Hf3Ru2Au in P4/mmm by r2SCAN → absorption of a small sphere in water (400 to 700 nm) 15 μm²/μm³, absorption of a small sphere in water (700 to 1350 nm) 5.2 μm²/μm³
LaAu7Ga5 in Imm2 by r2SCAN → absorption of a small sphere in water (400 to 700 nm) 16 μm²/μm³, absorption of a small sphere in water (700 to 1350 nm) 2.5 μm²/μm³
SrPd8Ga4 in I4/mmm by r2SCAN → absorption of a small sphere in water (400 to 700 nm) 19 μm²/μm³, absorption of a small sphere in water (700 to 1350 nm) 5.6 μm²/μm³
Ba2Au4SnSb3 in P-4m2 by r2SCAN+rVV10 → absorption of a small sphere in water (400 to 700 nm) 17 μm²/μm³, absorption of a small sphere in water (700 to 1350 nm) 8.1 μm²/μm³
Sr3LaMg4 in P4/mmm by r2SCAN → absorption of a small sphere in water (400 to 700 nm) 30 μm²/μm³, absorption of a small sphere in water (700 to 1350 nm) 8.2 μm²/μm³
Cu2PdGeSe4 in I-42m by r2SCAN → absorption of a small sphere in water (400 to 700 nm) 19 μm²/μm³, absorption of a small sphere in water (700 to 1350 nm) 14 μm²/μm³
ZrCuZn in P-6m2 by r2SCAN → absorption of a small sphere in water (400 to 700 nm) 15 μm²/μm³, absorption of a small sphere in water (700 to 1350 nm) 4.1 μm²/μm³
In3SnBi4 in C2/m by r2SCAN+rVV10 → absorption of a small sphere in water (400 to 700 nm) 9.8 μm²/μm³, absorption of a small sphere in water (700 to 1350 nm) 2.3 μm²/μm³
Ti2AuN in Cmcm by r2SCAN → absorption of a small sphere in water (400 to 700 nm) 16 μm²/μm³, absorption of a small sphere in water (700 to 1350 nm) 4.7 μm²/μm³
Cs2YCd3F12 in R-3m by r2SCAN → absorption of a small sphere in water (400 to 700 nm) 3.3 μm²/μm³, absorption of a small sphere in water (700 to 1350 nm) 4.0 μm²/μm³
Sc2VCo3 in R-3m by r2SCAN → absorption of a small sphere in water (400 to 700 nm) 11 μm²/μm³, absorption of a small sphere in water (700 to 1350 nm) 4.2 μm²/μm³
La5CoSb2 in Pbam by r2SCAN+rVV10 → absorption of a small sphere in water (400 to 700 nm) 16 μm²/μm³, absorption of a small sphere in water (700 to 1350 nm) 7.8 μm²/μm³